Formula  System  Theory  Remark  Quadrupole coupling C_Q of ¹⁷O [MHz]
low-density a-InGaZnO4 model with ρ = 4.75 g·cm⁻³  O atom (bonded to 3 In; 3.88 Å from the defect) at an O vacancy holding two H (charge 0; as two H on metals; the missing O was bonded to 2 In and 1 Ga; nearest metals Ga at 1.9 Å, In at 2.3 Å, In at 2.3 Å, In at 3.5 Å and Zn at 4.0 Å)  HSE06 on r²SCAN geometries  such values missed their lab check; a learned potential made the glass  4.29